* Tl2SrCaBr6 (space group #146): r2SCAN+rVV10 Tl 6s orbital occupancy per atom 2.0, occupied Tl 6s band centre relative to the VBM -3.12 eV, Tl 6p orbital occupancy per atom 0.8, Br 4p orbital occupancy per atom 5.6, occupied Br 4p band centre relative to the VBM -1.31 eV
* Ti2NbMo2 (space group R-3m): r2SCAN meta-GGA Ti 3d orbital occupancy per atom 2.8, occupied Ti 3d band center relative to the Fermi level -1.47 eV, Nb 4d orbital occupancy per atom 4.3, occupied Nb 4d band center relative to the Fermi level -1.95 eV, Mo 4d orbital occupancy per atom 5.4, occupied Mo 4d band center relative to the Fermi level -1.90 eV
* Na2AgSb (space group #63): r2SCAN+rVV10 Ag 4d orbital occupancy per atom 9.9, occupied Ag 4d band centre relative to the VBM -4.35 eV, Sb 5s orbital occupancy per atom 1.7, occupied Sb 5s band centre relative to the VBM -8.62 eV, Sb 5p orbital occupancy per atom 4.5, occupied Sb 5p band centre relative to the VBM -1.44 eV
* Ag2ThF6 (space group Immm): r2SCAN meta-GGA Ag 4d orbital occupancy per atom 10, occupied Ag 4d band centre relative to the VBM -0.58 eV, Th 6d orbital occupancy per atom 1.1, occupied Th 6d band centre relative to the VBM -5.02 eV, Th 5f orbital occupancy per atom 0.6, occupied Th 5f band centre relative to the VBM -3.99 eV
* K2TeSe4 (space group #12): r2SCAN+rVV10 Se 4p orbital occupancy per atom 4.5, occupied Se 4p band centre relative to the VBM -2.67 eV
* Cs5NbS4F2 (space group #38): r2SCAN+rVV10 F 2p orbital occupancy per atom 5.9, occupied F 2p band centre relative to the VBM -2.35 eV
* C16H12N2O5 (space group #2): r2SCAN+rVV10 C 2p orbital occupancy per atom 2.6, occupied C 2p band centre relative to the VBM -5.29 eV, H 1s orbital occupancy per atom 0.6, occupied H 1s band centre relative to the VBM -6.25 eV, O 2p orbital occupancy per atom 4.5, occupied O 2p band centre relative to the VBM -4.18 eV
* Ti5NbRu4 (space group #123): r2SCAN meta-GGA Ti 3d orbital occupancy per atom 2.8, occupied Ti 3d band center relative to the Fermi level -2.39 eV, Nb 4d orbital occupancy per atom 4.4, occupied Nb 4d band center relative to the Fermi level -1.77 eV, Ru 4d orbital occupancy per atom 7.4, occupied Ru 4d band center relative to the Fermi level -2.96 eV
* Ca4Zn3Ga5 (space group #6): r2SCAN meta-GGA Zn 3d orbital occupancy per atom 10, occupied Zn 3d band center relative to the Fermi level -7.36 eV, Ga 4s orbital occupancy per atom 1.4, occupied Ga 4s band center relative to the Fermi level -6.33 eV, Ga 4p orbital occupancy per atom 3.1, occupied Ga 4p band center relative to the Fermi level -2.23 eV
* Cu2MgO4 (space group #88): r2SCAN meta-GGA Cu 3d orbital occupancy per atom 9.0, occupied Cu 3d band centre relative to the VBM -3.01 eV, O 2p orbital occupancy per atom 5.0, occupied O 2p band centre relative to the VBM -2.77 eV
* La4Ru2Ag (space group P1): r2SCAN meta-GGA Ag 4d orbital occupancy per atom 9.7, occupied Ag 4d band center relative to the Fermi level -5.15 eV
* Ni5Zn2Sb (space group #139): r2SCAN meta-GGA Sb 5p orbital occupancy per atom 3.6, occupied Sb 5p band center relative to the Fermi level -5.26 eV